Calculated properties

We ran r2SCAN+rVV10 on a rearranged, initially bare monoclinic ZrO2(001) surface at an adsorbed HF coverage of 0.9 nm⁻² (1.07 nm² surface cell) (remark: from a provisional projection) and found that its pre-modification mean ICOHP of the back bonds to Zr that survive, at surface O that becomes bonded to 1 added H is -6.33 eV and its mean ICOHP of the intact O–Zr back bonds after modification, for surface O bonded to 1 added H is -3.92 eV.